First-principles data

a-SiO₂ (4.1 OH/nm²), reaction [C11H19O2]* + Mo(CO)6 → [C11H19O2]Mo(CO)5* + CO at a full inhibitor layer of 2,2,6,6-tetramethyl-3,5-heptanedione (enol) (bound by Hthd + OH* → C11H19O2* + H2O; 1.4 per nm²), less one molecule per cell,, 1.45 nm² surface unit cell, gas-phase pressure of 10 Pa by transition-state theory on r²SCAN+rVV10 (remark: not checked against measurements; from a constrained structure, not a true saddle; one patch of a glass that a learned potential made; other bonds change too; the slab has a lower form; with estimated vibrations) → log10 of the net rate per site in s⁻¹, ignoring competing reactions (150 °C) -23.2, log10 of the net rate per site in s⁻¹, ignoring competing reactions (250 °C) -18.8, log10 of the net rate per site in s⁻¹, ignoring competing reactions (350 °C) -15.9
clean (110) facet of W, reaction Zr(NMe2)4 → C8H23N4Zr* + H* (by C-H scission; Zr(NMe2)4 = tetrakis(dimethylamido)zirconium) at a full inhibitor layer of butanethiol (bound by BuSH → C4H9* + S* + ½ H2; 2.7 per nm²), less one molecule per cell,, 1.48 nm² surface unit cell, gas-phase pressure of 10 Pa by transition-state theory on optB88-vdW//r²SCAN+rVV10 (remark: not checked against measurements; assumes that the H is carried off; from a constrained structure, not a true saddle; its electronic state is in doubt; other bonds change too; the top may be a constrained point on the way into the layer; with estimated vibrations) → log10 of the net rate per site in s⁻¹, ignoring competing reactions (150 °C) 4.2, log10 of the net rate per site in s⁻¹, ignoring competing reactions (250 °C) 3.1, log10 of the net rate per site in s⁻¹, ignoring competing reactions (350 °C) 1.6
clean (0001) facet of Ru, reaction Ru(tmm)(CO)3 → Ru(tmm)(CO)3* (between the inhibitors; Ru(tmm)(CO)3 = tricarbonyl(trimethylenemethane)ruthenium) at a full inhibitor layer of pivalic acid (bound by tBuCOOH → C5H9O2* + ½ H2; 3.8 per nm²), less one molecule per cell,, 1.57 nm² surface unit cell, gas-phase pressure of 10 Pa by transition-state theory on optB88-vdW//r²SCAN+rVV10 (remark: not checked against measurements; from a constrained structure, not a true saddle; the inhibitors move aside, over an unknown barrier; the top may be a constrained point on the way into the layer; with estimated vibrations) → log10 of the net rate per site in s⁻¹, ignoring competing reactions (150 °C) -2.8, log10 of the net rate per site in s⁻¹, ignoring competing reactions (250 °C) -2.6, log10 of the net rate per site in s⁻¹, ignoring competing reactions (350 °C) -2.4
bare TiN(100) slab, reaction MoOCl4 → MoOCl3* + Cl* at a full inhibitor layer of butanal (bound by butanal → C4H7O* + ½ H2; 5.6 per nm²), less one molecule per cell,, 1.78 nm² surface unit cell, gas-phase pressure of 10 Pa by transition-state theory on optB88-vdW//r²SCAN+rVV10 (remark: not checked against measurements; from a constrained structure, not a true saddle; its electronic state is in doubt; other bonds change too; the adsorbed precursor is ionized, so this holds only at about one per cell; with estimated vibrations) → log10 of the net rate per site in s⁻¹, ignoring competing reactions (250 °C) 4.2, log10 of the net rate per site in s⁻¹, ignoring competing reactions (400 °C) 4.1, log10 of the net rate per site in s⁻¹, ignoring competing reactions (550 °C) 2.0